Calculated properties

Ti4MoGa (space group P4/mcc) | LDA (remark: doubtful: it includes the strain energy of another functional's geometry) | heat of formation -0.06 eV per atom
LiNbRhTl (space group F-43m) | HSE06 | heat of formation -0.30 eV per atom